Simulation summary

At the ωB97M-V/SMD//B3LYP-D4 level, the cleavage of the Si–O bond by H3PO4 in water for the Si(OH)3-OSiH3 cluster model of SiO2 (3 additional explicit water molecules, 1 M etchant, associative mechanism) (remark: this method missed its lab check; in ωB97M-V/SMD it lies below a neighboring minimum, so is no barrier from that side) shows a relative free energy of the second transition structure (H transfer) at 25 °C, with the sum of the isolated reactants set to zero of 68.1 kJ mol⁻¹ and a G_rel of the 3rd TS (Si-O bond-breaking step, T = 25 °C, zero at isolated reactants) of 67.6 kJ mol⁻¹.
According to ωB97M-V/C-PCM//B3LYP-D4, the aqueous cleavage of the Si-Si bond of SiH-Si across the dimer of a nine-atom cage cut from Si(100) and capped with H (a cluster model of silicon) by HF (3 additional explicit water molecules, 1 M etchant, direct pathway without adduct formation) (remark: this method missed its lab check; in ωB97M-V/SMD it lies below a neighboring minimum, so is no barrier from that side) has a relative free energy of the second transition structure (H transfer) at 25 °C, with the sum of the isolated reactants set to zero of 92.0 kJ mol⁻¹.
At the PBE0-D3(BJ)/SMD//B3LYP-D4 level, acid hydrolysis of the Si–O bond in the SiO2 cluster model Si(OH)2F-OSiH3 by aqueous H3O⁺ (4 additional explicit water molecules, 1 M etchant, associative mechanism) (remark: this method missed its lab check; in ωB97M-V/SMD it lies below a neighboring minimum, so is no barrier from that side; probably too high, as the hydronium must stay beside the bond) shows a relative free energy of the second transition structure (H transfer) at 25 °C, with the sum of the isolated reactants set to zero of 55.8 kJ mol⁻¹.
According to ωB97M-V/SMD//B3LYP-D4, the aqueous cleavage of the V-O bond of VO(OH)2-OVO(OH)2 (a cluster model of V2O5) by H3PO4 (3 further explicit waters, etchant at 1 mol/L, a path on which the metal first binds the new group) (remark: this method missed its lab check; in ωB97M-V/SMD it lies below a neighboring minimum, so is no barrier from that side; includes the metal's uptake of water; the metal may hold too few waters; forms with a further bridge, which can be much lower, were left out) has a relative free energy of the second transition structure (H transfer) at 25 °C, with the sum of the isolated reactants set to zero of 34.6 kJ mol⁻¹.
According to ωB97M-V/C-PCM//B3LYP-D4, cleavage by HF2⁻ in water of the Si–N bond of a corner Si(NH2)-NH unit in the silicon nitride cage cluster Si4(NH)6 with its remaining corners capped by H (3 additional explicit water molecules, 1 M etchant, associative mechanism) (remark: this method missed its lab check; in ωB97M-V/SMD it lies below a neighboring minimum, so is no barrier from that side) has a ΔG‡(TS2) with respect to the separated reactants for Si–N bond scission at 25 °C of -5.1 kJ mol⁻¹.
According to PBE0-D3(BJ)/SMD//B3LYP-D4, the aqueous cleavage of the Ge-Ge bond of Ge(GeH3)2(OH)-GeH3 (a cluster model of germanium) by water (3 further explicit waters, in pure water, direct path with no adduct) (remark: this method missed its lab check; in ωB97M-V/SMD it lies below a neighboring minimum, so is no barrier from that side) has a relative free energy of the second transition structure (H transfer) at 25 °C, with the sum of the isolated reactants set to zero of 117.9 kJ mol⁻¹.
At the ωB97M-V/C-PCM//B3LYP-D4 level, the aqueous cleavage of the Si-N bond of SiF3-NH2 (a cluster model of silicon nitride) by HF (3 further explicit waters, etchant at 1 mol/L, associative path) (remark: this method missed its lab check; in ωB97M-V/SMD it lies below a neighboring minimum, so is no barrier from that side) shows a relative free energy of the second transition structure (H transfer) at 25 °C, with the sum of the isolated reactants set to zero of -4.0 kJ mol⁻¹.
At the r2SCAN-D4/SMD//B3LYP-D4 level, HF-induced Ge-Ge bond breaking in GeHF2-GeH3 (a germanium cluster model) in water (3 additional explicit water molecules, 1 M etchant, associative mechanism) (remark: this method missed its lab check; the vibrations don't confirm a saddle) shows a free energy of the second transition state (Ge–Ge bond breaking) with respect to the isolated reactants at 25 °C of 151.2 kJ mol⁻¹.
At the PBE0-D3(BJ)/SMD//B3LYP-D4 level, the aqueous oxidation of the Si-Ge bond of Si(GeH3)(OH)2-GeH3 (a cluster model of SiGe) by H2O2 with F⁻ (3 further explicit waters, etchant at 1 mol/L, its parts already together, multistep oxidation) (remark: this method missed its lab check; the vibrations don't confirm a saddle) shows a ΔG‡(TS2) with respect to the separated reactants for Si–Ge bond scission at 25 °C of 27.7 kJ mol⁻¹.
At the ωB97M-V/SMD//B3LYP-D4 level, H3PO4-facilitated splitting of the B(OH)2-OSi(OH)3 cluster (borosilicate glass model) at its B-O linkage by a water molecule in aqueous medium (3 additional explicit water molecules, 1 M etchant, associative mechanism) (remark: this method missed its lab check; in ωB97M-V/SMD it lies below a neighboring minimum, so is no barrier from that side) shows a G_rel of the 2nd TS (2 H transfers, T = 25 °C, zero at isolated reactants) of 53.7 kJ mol⁻¹ and a G_rel of the 3rd TS (B-O bond-breaking step, T = 25 °C, zero at isolated reactants) of 55.3 kJ mol⁻¹.
At the PBE0-D3(BJ)/SMD//B3LYP-D4 level, nucleophilic cleavage of the Ge–O bond in Ge(OH)3-OH by aqueous F⁻ (3 additional explicit water molecules, 1 M etchant, associative mechanism) (remark: this method missed its lab check; in ωB97M-V/SMD it lies below a neighboring minimum, so is no barrier from that side) shows a G_rel of the 2nd TS (2 H transfers, T = 25 °C, zero at isolated reactants) of 62.0 kJ mol⁻¹.
According to r2SCAN-D4/SMD//B3LYP-D4, the aqueous cleavage of the Si-Cl bond of Si(OSiH3)2(OH)-Cl (a cluster model of SiO2 with leftover Cl) by HF (3 additional explicit water molecules, 1 M etchant, associative mechanism) (remark: this method missed its lab check; in ωB97M-V/SMD it lies below a neighboring minimum, so is no barrier from that side) has a ΔG‡(TS2) with respect to the separated reactants for Si–Cl bond scission at 25 °C of 17.4 kJ mol⁻¹.